Calculated properties

| Compound | Symmetry | Case | Theory | Remark | Substitution energy [eV] |
|---|---|---|---|---|---|
| MnNbPd₂ | P4/mmm | molybdenum replacing niobium (Mo_Nb), substitution level 1/8 | r2SCAN+rVV10 | doubtful | 0.94 |
| CoLa₈Rh₅ | I-4 | ruthenium replacing rhodium (Ru_Rh) (site 1 of 2), substitution level 1/10 | DFT-HSE06 | - | 1.44 |